First-principles data

fluorine interstitial in low-density a-InGaZnO$_{4}$ with a density of 5.24 g cm⁻³, Q = -1, fluoride ion, CN = 3, r(Zn–F) = 2.21 Å, r(In–F) = 2.22/2.63 Å
functional: r2SCAN
remark: a learned potential made the glass
highest harmonic vibrational frequency of the defect atoms (host fixed): 290 1/cm
atoms-in-molecules (AIM) charge on that fluorine atom: -0.81 e